{"formula": "the reaction CHNH* → CH* + NH* on N-terminated ε-TaN(10-11)", "xc": "rev-vdW-DF2", "C-N separation at the saddle point for the dissociating bond [Å]": 2.22, "modulus of the imaginary harmonic frequency of the transition structure on a rigid slab [cm^-1]": 367, "net charge on the adsorbate at the saddle point (Bader partitioning) [e]": -1.64, "E_ZPE(TS) − E_ZPE(IS) [eV]": -0.11}
{"formula": "the reaction CH3C(N)N* → CH3CN* + N* on Al/Co-terminated CoAl(110)", "xc": "rev-vdW-DF2", "C-N separation at the saddle point for the dissociating bond [Å]": 2.03, "modulus of the imaginary harmonic frequency of the transition structure on a rigid slab [cm^-1]": 390, "net charge on the adsorbate at the saddle point (Bader partitioning) [e]": -2.32, "E_ZPE(TS) − E_ZPE(IS) [eV]": -0.09}
{"formula": "CH3N* dissociation into CH3* and N* on the N/Ti-terminated TiN(100) surface", "xc": "rev-vdW-DF2", "C-N separation at the saddle point for the dissociating bond [Å]": 2.10, "modulus of the imaginary harmonic frequency of the transition structure on a rigid slab [cm^-1]": 452, "net charge on the adsorbate at the saddle point (Bader partitioning) [e]": -0.74, "E_ZPE(TS) − E_ZPE(IS) [eV]": -0.09}
{"formula": "N atom transfer from adsorbed CH2C(C)N to the Al-terminated Al3Ta(110) surface, leaving CH2CC*", "xc": "rev-vdW-DF2", "C-N separation at the saddle point for the dissociating bond [Å]": 2.30, "modulus of the imaginary harmonic frequency of the transition structure on a rigid slab [cm^-1]": 302, "net charge on the adsorbate at the saddle point (Bader partitioning) [e]": -3.45, "E_ZPE(TS) − E_ZPE(IS) [eV]": -0.09}
{"formula": "the reaction CH3NH* → CH3* + NH* on Al-terminated Al3Ti(110)", "xc": "rev-vdW-DF2", "C-N separation at the saddle point for the dissociating bond [Å]": 2.09, "modulus of the imaginary harmonic frequency of the transition structure on a rigid slab [cm^-1]": 564, "net charge on the adsorbate at the saddle point (Bader partitioning) [e]": -1.33, "E_ZPE(TS) − E_ZPE(IS) [eV]": -0.15}
{"formula": "elementary step CH2NH2* → CH2* + NH2* over the Si termination of C49-TiSi2(021) indexed with a < c < b", "xc": "rev-vdW-DF2", "C-N separation at the saddle point for the dissociating bond [Å]": 1.99, "modulus of the imaginary harmonic frequency of the transition structure on a rigid slab [cm^-1]": 553, "net charge on the adsorbate at the saddle point (Bader partitioning) [e]": -0.96, "E_ZPE(TS) − E_ZPE(IS) [eV]": -0.12}
{"formula": "CN(ads) → C(ads) + N(ads) on Mo(110)", "xc": "rev-vdW-DF2", "C-N separation at the saddle point for the dissociating bond [Å]": 1.88, "modulus of the imaginary harmonic frequency of the transition structure on a rigid slab [cm^-1]": 510, "net charge on the adsorbate at the saddle point (Bader partitioning) [e]": -1.81, "E_ZPE(TS) − E_ZPE(IS) [eV]": -0.07}
{"formula": "CN* → C* + N* on Al/Ir-terminated IrAl(110)", "xc": "rev-vdW-DF2", "C-N separation at the saddle point for the dissociating bond [Å]": 2.03, "modulus of the imaginary harmonic frequency of the transition structure on a rigid slab [cm^-1]": 396, "net charge on the adsorbate at the saddle point (Bader partitioning) [e]": -1.90, "E_ZPE(TS) − E_ZPE(IS) [eV]": -0.07}
{"formula": "the reaction CH3CH(C)NC(CH3)N* → CH3C(N)N* + CH3CHC* on Co(0001)", "xc": "rev-vdW-DF2", "C-N separation at the saddle point for the dissociating bond [Å]": 2.04, "modulus of the imaginary harmonic frequency of the transition structure on a rigid slab [cm^-1]": 351, "net charge on the adsorbate at the saddle point (Bader partitioning) [e]": -1.52, "E_ZPE(TS) − E_ZPE(IS) [eV]": -0.11}
{"formula": "CH2NH2* decomposition to CH2* + NH2* on an Si-terminated MnP-type RhSi(011) slab with axes labelled so that b < a < c", "xc": "rev-vdW-DF2", "C-N separation at the saddle point for the dissociating bond [Å]": 2.14, "modulus of the imaginary harmonic frequency of the transition structure on a rigid slab [cm^-1]": 401, "net charge on the adsorbate at the saddle point (Bader partitioning) [e]": -0.60, "E_ZPE(TS) − E_ZPE(IS) [eV]": -0.11}
{"formula": "elementary step CNH2* → NH2* + C* on NiSi2(111) with Si termination", "xc": "rev-vdW-DF2", "C-N separation at the saddle point for the dissociating bond [Å]": 2.29, "modulus of the imaginary harmonic frequency of the transition structure on a rigid slab [cm^-1]": 306, "net charge on the adsorbate at the saddle point (Bader partitioning) [e]": -1.99, "E_ZPE(TS) − E_ZPE(IS) [eV]": -0.08}
{"formula": "CN(ads) → C(ads) + N(ads) on Ir(111)", "xc": "rev-vdW-DF2", "C-N separation at the saddle point for the dissociating bond [Å]": 1.79, "modulus of the imaginary harmonic frequency of the transition structure on a rigid slab [cm^-1]": 444, "net charge on the adsorbate at the saddle point (Bader partitioning) [e]": -0.93, "E_ZPE(TS) − E_ZPE(IS) [eV]": -0.07}
{"formula": "the reaction CH2N(CH2)CHCH* → CH2NCH2* + C2H2* on Ni-terminated δ-Ni2Si(100) (axes b < a < c)", "xc": "rev-vdW-DF2", "C-N separation at the saddle point for the dissociating bond [Å]": 2.31, "modulus of the imaginary harmonic frequency of the transition structure on a rigid slab [cm^-1]": 179, "net charge on the adsorbate at the saddle point (Bader partitioning) [e]": -0.58, "E_ZPE(TS) − E_ZPE(IS) [eV]": -0.16}
{"formula": "splitting of CH3NH2* into CH3* and NH2* on the tetragonal WSi2(112) surface with silicon as the outermost layer", "xc": "rev-vdW-DF2", "C-N separation at the saddle point for the dissociating bond [Å]": 2.18, "modulus of the imaginary harmonic frequency of the transition structure on a rigid slab [cm^-1]": 487, "net charge on the adsorbate at the saddle point (Bader partitioning) [e]": -0.42, "E_ZPE(TS) − E_ZPE(IS) [eV]": -0.15}
{"formula": "CHNH* → CH* + NH* on Si-terminated TaSi2(10-12)", "xc": "rev-vdW-DF2", "C-N separation at the saddle point for the dissociating bond [Å]": 2.08, "modulus of the imaginary harmonic frequency of the transition structure on a rigid slab [cm^-1]": 457, "net charge on the adsorbate at the saddle point (Bader partitioning) [e]": -2.08, "E_ZPE(TS) − E_ZPE(IS) [eV]": -0.08}
{"formula": "the reaction CN* → C* + N* on Ru/Si-terminated CsCl-type RuSi(110)", "xc": "rev-vdW-DF2", "C-N separation at the saddle point for the dissociating bond [Å]": 1.82, "modulus of the imaginary harmonic frequency of the transition structure on a rigid slab [cm^-1]": 386, "net charge on the adsorbate at the saddle point (Bader partitioning) [e]": -2.55, "E_ZPE(TS) − E_ZPE(IS) [eV]": -0.04}
{"formula": "elementary step CH2N* → CH2* + N* on the Al-terminated (110) surface of γ-TiAl", "xc": "rev-vdW-DF2", "C-N separation at the saddle point for the dissociating bond [Å]": 2.00, "modulus of the imaginary harmonic frequency of the transition structure on a rigid slab [cm^-1]": 446, "net charge on the adsorbate at the saddle point (Bader partitioning) [e]": -2.68, "E_ZPE(TS) − E_ZPE(IS) [eV]": -0.09}
{"formula": "CH3NCH* → CH3N* + CH* on Si-terminated NbSi2(10-12)", "xc": "rev-vdW-DF2", "C-N separation at the saddle point for the dissociating bond [Å]": 2.11, "modulus of the imaginary harmonic frequency of the transition structure on a rigid slab [cm^-1]": 456, "net charge on the adsorbate at the saddle point (Bader partitioning) [e]": -2.04, "E_ZPE(TS) − E_ZPE(IS) [eV]": -0.09}
{"formula": "CH2NH2* fragmentation step giving CH2* + NH2* on a RhAl(110) slab with an Al/Rh mixed termination", "xc": "rev-vdW-DF2", "C-N separation at the saddle point for the dissociating bond [Å]": 2.42, "modulus of the imaginary harmonic frequency of the transition structure on a rigid slab [cm^-1]": 240, "net charge on the adsorbate at the saddle point (Bader partitioning) [e]": -0.72, "E_ZPE(TS) − E_ZPE(IS) [eV]": -0.15}
{"formula": "the reaction CH3NCH* → CH3N* + CH* on W(110)", "xc": "rev-vdW-DF2", "C-N separation at the saddle point for the dissociating bond [Å]": 2.00, "modulus of the imaginary harmonic frequency of the transition structure on a rigid slab [cm^-1]": 444, "net charge on the adsorbate at the saddle point (Bader partitioning) [e]": -1.39, "E_ZPE(TS) − E_ZPE(IS) [eV]": -0.07}
{"formula": "the reaction CH3NC(CH3)NCH* → CH3NC(CH3)N* + CH* on Al-terminated RuAl(100)", "xc": "rev-vdW-DF2", "C-N separation at the saddle point for the dissociating bond [Å]": 2.25, "modulus of the imaginary harmonic frequency of the transition structure on a rigid slab [cm^-1]": 255, "net charge on the adsorbate at the saddle point (Bader partitioning) [e]": -2.64, "E_ZPE(TS) − E_ZPE(IS) [eV]": -0.08}
{"formula": "HCN* → CH* + N* on Si-terminated TiSi(210) (b < c < a)", "xc": "rev-vdW-DF2", "C-N separation at the saddle point for the dissociating bond [Å]": 1.95, "modulus of the imaginary harmonic frequency of the transition structure on a rigid slab [cm^-1]": 507, "net charge on the adsorbate at the saddle point (Bader partitioning) [e]": -2.33, "E_ZPE(TS) − E_ZPE(IS) [eV]": -0.07}
{"formula": "the reaction CH3C(CH2)(CH3)N* → CH3C(CH2)CH3* + N* on Si-terminated tetragonal MoSi2(112)", "xc": "rev-vdW-DF2", "C-N separation at the saddle point for the dissociating bond [Å]": 2.62, "modulus of the imaginary harmonic frequency of the transition structure on a rigid slab [cm^-1]": 44, "net charge on the adsorbate at the saddle point (Bader partitioning) [e]": -2.04, "E_ZPE(TS) − E_ZPE(IS) [eV]": -0.08}
{"formula": "breakdown of CH3C(C)(CH3)NH2 already adsorbed on rhodium (111) into CH3C(C)CH3* and NH2*", "xc": "rev-vdW-DF2", "C-N separation at the saddle point for the dissociating bond [Å]": 2.56, "modulus of the imaginary harmonic frequency of the transition structure on a rigid slab [cm^-1]": 202, "net charge on the adsorbate at the saddle point (Bader partitioning) [e]": -0.32, "E_ZPE(TS) − E_ZPE(IS) [eV]": -0.17}